Simulation summary

Compound & Space group & Theory & Remark & Mean Fermi velocity [10⁵ m/s] \\
\hline
ZrN & P63/mmc & DFT-PBEsol & doubtful & 4.666 \\